We ran r2SCAN+rVV10 on the reaction Zr-O + HBr → Zr-Br + H-O of one molecule with one Zr-O bond in amorphous ZrO2 (at one 1.94 Å bond picked for a low transition state, with the attacked Zr bonded to 6 O, and the leaving O to 2 Zr at an angle of 150° to the bond, before the molecule comes) (remark: a learned potential made the glass) and found that its Bader effective charge of the Zr being attacked is 2.65 e and its Bader effective charge of the departing O atom is -1.24 e. We ran rev-vdW-DF2 on a single V adatom on uncoated TiN(100) (remark: the same calculation in r2SCAN+rVV10 missed its lab check on barriers; the program warned about an electronic state) and found that its minimum activation energy for surface diffusion by hopping is 0.348 eV.